At the HSEsol level, an atomically thin sheet of HfZrSe2Te2 (remark: doubtful: the step to a band edge, which was taken from another method's bands, may not hold here) shows a calculated band gap Eg of 0.23 eV.